Simulation summary

Within PBE+D4, InAl3N4 [P3m1] is found to have a CBM effective mass of 0.26 m0.